Computed values

Formula	Case	Functional	Remark	E<sub>rxn</sub> (product minus isolated reactants) [eV]	ΔE<sub>rxn</sub> (separated reactants → product, best site found) [eV]
β-Si<sub>3</sub>N<sub>4</sub>(0001) with 6.0 × 10¹⁴ F/cm² and 6.0 × 10¹⁴ NH/cm²	etch step (*N)2SiF2 + HCl(g) → (*N)SiClF2 + *NH (HCl breaking the Si-N back bond; once the site has reacted with 1 HF; the site also has a dative bond to *NH2), 1.50 nm² cell	RPBE//r2SCAN+rVV10	not checked against measurements; other bonds change too	-1.06	-0.98